Simulation summary

Ba2Cu3RhF12 (space group R-3m)
functional: r²SCAN+U
Cu NQCC (absolute value): 8.28 MHz
highest Cu NQR frequency: 4.54 MHz
electric field gradient V_zz at Rh: -3.49 ×10²¹ V/m²
rhodium electric field gradient (EFG) asymmetry parameter: 0.00

Sr₂GaGe₆ (space group C2/m, monoclinic)
functional: r2SCAN
Ga NQCC (absolute value): 20.5 MHz
highest Ga NQR frequency: 10.2 MHz

Ca₂AlSi₂ (space group Immm, orthorhombic)
functional: r2SCAN
Al NQCC (absolute value): 2.73 MHz
highest Al NQR frequency: 0.799 MHz
electric field gradient V_zz at Si: -3.09 ×10²¹ V/m²
silicon electric field gradient (EFG) asymmetry parameter: 0.80

CsYGeCl₆ (space group P312, trigonal)
functional: r²SCAN+rVV10
Cl NQCC (absolute value): 10.1 MHz
highest Cl NQR frequency: 5.75 MHz

IrCuGe₄ (space group I4/mcm, tetragonal)
functional: r2SCAN
Ge NQCC (absolute value): 17.6 MHz
highest Ge NQR frequency: 2.92 MHz

MnPd₃Pt₃ (space group R-3, rhombohedral)
functional: r2SCAN
Pd NQCC (absolute value): 22.8 MHz
highest Pd NQR frequency: 6.58 MHz

CaTiO3 (space group R-3c)
functional: r2SCAN
Ti NQCC (absolute value): 5.40 MHz
highest Ti NQR frequency: 1.16 MHz
electric field gradient V_zz at O: -1.48 ×10²¹ V/m²
oxygen electric field gradient (EFG) asymmetry parameter: 0.92
O NQCC (absolute value): 0.915 MHz
highest O NQR frequency: 0.245 MHz

KNaAmF₆ (space group P-1, triclinic)
functional: r2SCAN
Na NQCC (absolute value): 4.23 MHz
highest Na NQR frequency: 2.16 MHz